{"formula": "amorphous HfSiO4 network", "case": "reaction Si-O + CH3OH → Si-OCH3 + H-O of one molecule with one Si-O bond, at a single typical bond 1.63 Å long, where the attacked silicon has 4 Si–O bonds and the leaving oxygen has 1 O–Si and 1 O–Hf bonds 137° apart", "xc": "PBE0-D3(BJ) on r2SCAN+rVV10 geometries", "remark": "the same calculation in r2SCAN+rVV10 missed its lab check on reaction energies; a learned potential made the glass; other bonds change too; the search is unsure in glasses with a metal; the attacked bond doesn't fully break", "energy of the product minus that of the free molecule plus the empty glass [eV]": 0.78}
{"formula": "H-decorated C_O defect in the near-interface region of a-Al2O3 on bixbyite In2O3(001)", "case": "2.5 Å from interface 1, on the bixbyite In2O3 side", "xc": "HSE06", "remark": "one site in one model; the passivant doesn't stay bonded at the defect; its depth differs with its charge", "net spin magnetic moment in charge state +5 [μ_B]": 0.00}
{"formula": "Co on Hf's site in free-standing monolayer 1T-HfSe2", "xc": "HSE06", "remark": "such values missed their lab check", "ε(-/2-) − Ev [eV]": 0.69, "Ec − ε(-/2-) [eV]": 0.68, "(-1/-2) charge transition level relative to the vacuum level [eV]": -5.45}
{"formula": "Pt", "sg": "Fm-3m", "case": "H interstitial at the (1/2)⟨110⟩ dislocation of 60° character, dislocation with b = 1/2⟨110⟩ lying along ⟨110⟩ in the (111) slip plane, defect–image distance 8.3 Å along the line", "xc": "PBEsol", "dNN(H) at the dislocation core [Å]": 1.79, "Löwdin Q(H), core site [e]": -0.11, "lowest-energy site to core center distance [Å]": 2.1, "excess Voronoi volume of the lowest-energy site, evaluated in the undecorated dislocation core [%]": 4.5}
{"formula": "m-Hf0.5Zr0.5O2 (space group P21/c) with substitutional Sc at 3.12% of cation sites and H at 1.56% of anion sites", "case": "stress-free, Zr16Hf15ScO63H SQS supercell, one configuration", "xc": "r2SCAN+rVV10", "remark": "not checked against measurements", "pseudocubic short-axis length [Å]": 5.112, "intermediate pseudocubic lattice constant [Å]": 5.201, "largest of the three pseudocubic cell lengths [Å]": 5.279}
{"formula": "CHCC(CH)O on Ir(100)", "xc": "optB88-vdW//rev-vdW-DF2", "remark": "the same calculation in rev-vdW-DF2 missed its lab check", "ΔEf (vs. CH4(g), H2O(g), H2(g)) [eV]": 3.90}
{"formula": "m-HfO2", "case": "Mo interstitial (Mo_i)", "xc": "DD-RSH-CAM", "remark": "a lower state may be missing; this method missed its lab check", "lower limit of the stable charge states [e]": -2}
{"formula": "amorphous InGaZnO4 surface with 6.9 OH groups per nm²", "case": "band of the antisymmetric C-H stretch of CH3 bonded to C (4 modes per cell) at the reacting site after the step O-AlMe(OiPr)* + H2O → O-Al(OH)(OiPr)* + CH4 (earlier: AlMe2(OiPr) monomer binds at O-H and loses Me as CH4), supercell cross-section 1.2 nm²", "xc": "r2SCAN+rVV10", "remark": "not checked against measurements; one small patch, and a learned potential made the glass; the product may have lower forms", "out-of-plane IR intensity per cell [km/mol]": 13}
{"formula": "lone Co adatom on the Cu-alloyed Mo(110) surface, with Cu in 25% of top-layer sites", "xc": "transition-state theory on RPBE", "remark": "not checked against measurements; functionals disagree on its spin; the added element's arrangement is assumed; the prefactor is assumed, and may be tenfold off", "per-path rate constant for hopping in the lowest-barrier direction at 25 °C [s⁻¹]": 53, "per-path rate constant for hopping in the lowest-barrier direction at 100 °C [s⁻¹]": 11000, "per-path rate constant for hopping in the lowest-barrier direction at 250 °C [s⁻¹]": 5.3e+06, "per-path rate constant for hopping in the lowest-barrier direction at 400 °C [s⁻¹]": 1.8e+08}
{"formula": "the aqueous oxidation of the Si-Si bond of SiF2-Si on an edge of a ten-atom cage cut from silicon and capped with H, as on a (100) face (a cluster model of silicon) by H2O2 with HF", "case": "3 further explicit waters, etchant at 1 mol/L, its parts already together, multistep oxidation", "xc": "LC-ωPBE-D3(BJ)/SMD//B3LYP-D4", "remark": "this method missed its lab check; in ωB97M-V/SMD it lies below a neighboring minimum, so is no barrier from that side", "Gibbs free energy of the first transition state (Si-O bond formation and H transfer) relative to the separated reactants at 25 °C [kJ/mol]": 37.9}
{"formula": "bare (0001)-oriented ruthenium surface", "case": "ordered monolayer of the carboxylic acid C12H25NO2 (R-COOH → RCOO* + ½ H2, R = 11-aminoundecyl), 2-molecule cell, 4.54 molecules/nm²", "xc": "rev-vdW-DF2", "remark": "this kind of calculation missed its lab check", "height of the monolayer's topmost atom above that of the uncoated surface, excluding hydrogen atoms [Å]": 14.6}
{"formula": "cubic Y2O3", "sg": "Ia-3", "case": "Ni-for-Y substitution (Ni_Y), Y site in a shell of 6 O, mean radius 2.28 Å, charge states 0 and -1 with net moments of 1 μB and 2 μB respectively", "xc": "HISS + one-dimensional multiphonon theory with HSE06 coupling", "remark": "the host also self-traps holes; from an extrapolated curve; near or past the s-wave limit, so it only shows fast capture; such values missed their lab check badly, and real capture can be far faster", "direct MPE hole capture cross section at 300 K (initial charge -1) [cm²]": 8e-15}
{"formula": "otherwise H-covered Si(110)", "case": "band of the umbrella of SnH3 bonded to Si (one mode per cell) at the reacting site after the step SnH4(g) → SnH3* + H* (at two bonded surface atoms (bare Si and bare Si)), 1.3 nm² cell", "xc": "r2SCAN+rVV10", "remark": "not checked against measurements; the product may have lower forms", "out-of-plane IR intensity per cell [km/mol]": 110}
{"formula": "zinc-blende InP", "sg": "F-43m", "case": "Mn on In's site, charge -1, spin 5/2, about Td symmetry, nucleus: In with 4 P at 2.54 to 2.57 Å, 4.14 Å from the atom with the most spin, mean of 12 alike", "xc": "HSE06", "remark": "the isotropic part lacks core polarization", "indium-115 isotropic HFC constant [MHz]": 19.5, "b(¹¹⁵In) (A∥ = a + 2b) [MHz]": 0.78}
{"formula": "monoclinic ZrO2", "sg": "P21/c", "case": "Ca on Zr's site next to Cl on O's site, charge -2, spin 1/2, on the O site with 3 Zr at a mean 2.09 Å, about C1 symmetry, nucleus: Zr with 7 O at 2.06 to 2.29 Å, 5.56 Å from the atom with the most spin", "xc": "DD-PBE0 on HSE06 geometries", "remark": "hardly checked against measurements for such a metal; the orbital term is left out, and may be large; the isotropic part lacks core polarization", "anisotropic component (A∥ − A_iso)/2 of the ⁹¹Zr hyperfine tensor [MHz]": 0.34}
{"formula": "amorphous In-Ga-Zn oxide (In:Ga:Zn = 2:1:2)", "case": "Zn atom (bonded to 4 O; 2.53 Å from the defect) at interstitial H (charge +1; as a hydroxyl; nearest metals Zn at 2.5 Å, In at 2.7 Å, Zn at 2.7 Å, In at 2.8 Å and In at 3.5 Å)", "xc": "LAK on r2SCAN geometries", "remark": "such values missed their lab check; a learned potential made the glass; includes a lasting rearrangement of the glass; the sign means little, as η is near 1", "QCC C_Q for Zn-67 [MHz]": -6.6}
{"formula": "amorphous In-Zn oxide (In:Zn = 1:2)", "case": "O atom (bonded to 2 In and 2 Zn; 3.96 Å from the defect) at an O vacancy (charge 0; the missing O was bonded to 2 In and 1 Zn; nearest metals Zn at 1.6 Å, In at 1.7 Å, In at 1.8 Å, In at 3.3 Å and Zn at 3.6 Å)", "xc": "LAK on r2SCAN geometries", "remark": "such values missed their lab check; a learned potential made the glass", "¹⁷O quadrupole coupling constant (C_Q) [MHz]": 3.20}
{"formula": "step Al(CH3)2Cl* → Al(CH3)2* + Cl* on Cl-precovered RhAl(110) (Al/Rh termination, 5.9 Cl nm⁻²)", "case": "cell cross-section 1.01 nm^2", "xc": "harmonic transition-state theory on rev-vdW-DF2", "remark": "this method missed its lab check on clean surfaces' barriers; only an estimate, as no saddle converged; may be too fast, as any rise to the separated fragments isn't counted", "log₁₀ of the reaction probability per gas-surface collision at 300 °C, without blocking by the layer": -4.1}
{"formula": "Cu2Al3", "sg": "P-3m1", "case": "Cl at a vacancy of Cu near Cu on Al's site, in place of one Al atom on the 2d site", "xc": "PBEsol", "remark": "not checked against measurements", "formation energy relative to that of off-center Cl on Al's site, at the 2d Al site [eV]": -0.23}
{"formula": "gas-phase protolysis MoO2(acac)2 + HCl → MoO2(acac)Cl + Hacac", "case": "Hacac: acetylacetone (enol), acac: acetylacetonate", "xc": "PW6B95-D3(BJ)//ωB97X-D3(BJ)", "remark": "the same calculation in ωB97M-V missed its lab check on transition metals' reaction enthalpies", "ΔrH(298 K) [kJ/mol]": 10.3}
{"formula": "Ge(100)-(2×1), with one Cl on each dimer atom", "case": "recoil ejection of Ge from the surface, kick along the outward normal to the Ge atom, which has 4 Ge-Ge bonds to the surface and lies 3.28 Å below the highest atom, 1.28 nm² cell at 0 K, one trajectory after a recoil of 10.42 eV", "xc": "r2SCAN molecular dynamics", "height gained by the germanium atom after 9.99 fs [Å]": 0.51, "height gained by the germanium atom after 21.59 fs [Å]": 1.05, "height gained by the germanium atom after 34.85 fs [Å]": 1.57, "height gained by the germanium atom after 49.47 fs [Å]": 2.08, "height gained by the germanium atom after 65.48 fs [Å]": 2.57, "height gained by the germanium atom after 82.36 fs [Å]": 3.05}
{"formula": "AlH(CH3)2 adsorbed on an Al3Sc(111) surface terminated by aluminum and scandium and already carrying 3.0 cyclopentadienyl ligands per square nanometer", "case": "cell cross-section 2.03 nm^2", "xc": "r2SCAN+rVV10//rev-vdW-DF2", "remark": "the same calculation in rev-vdW-DF2 missed its lab check on clean surfaces; the surface itself rearranges; an adsorbed state may be short-lived; may include a further rebuilding of the surface; the clean surface's cell may differ in width", "ΔΔE_ads vs. clean surface (positive = weaker binding) [eV]": 0.43}
{"formula": "Pt(MeCp)Me3 adsorbed on bare Ti (0001)", "case": "coverage 0.84 × 10¹⁴ cm⁻², molecular state", "xc": "rev-vdW-DF2", "remark": "the program warned about an electronic state; partly dissociated, with a bond stretched by over 18%; at best metastable, as a reacted form is lower in r2SCAN+rVV10", "min. d(Pt–Ti), adsorbate Pt to surface Ti [Å]": 2.62}
{"formula": "low-cristobalite SiO2(101) carrying 4.9 single (Q³) SiOH groups per 100 Å²", "case": "reaction Zn-O-H* + ZnEt2 → Zn-O-ZnEt* + C2H6 (next cycle's ligand exchange; following O-H* + ZnMe2 → O-ZnMe* + CH4 and then O-ZnMe* + H2O → O-Zn(OH)* + CH4; the grafted Zn is bonded to one O and one OH of the surface), slab area 1.63 nm² per cell", "xc": "r2SCAN+rVV10", "remark": "this method missed its lab check on barriers; a barrierless path may exist; the reference surface relaxed to a lower form", "forward barrier from the adsorbed state [eV]": 1.12, "transition state energy ETS referenced to the non-interacting reactants [eV]": 0.36, "reverse barrier height measured from the adsorbed product state [eV]": 1.59, "largest energy rise from any state to any later state along the reaction coordinate, including product desorption [eV]": 1.12}